Formula; Symmetry; System; Method; Remark; Result
In2AsSb(100) surface; P4/nmm; 5.7 Å thick layer; HISS; doubtful: it includes the strain energy of another functional's geometry; surface energy 0.28 J/m2
CaRb2Cl2I2; I4/mmm; neutral Cl monovacancy, 35 atoms/cell; GW (G₀W₀@r2SCAN); -; "calculated widest gap near the Fermi level 3.447 eV; calculated gap between filled and empty levels 2.483 eV"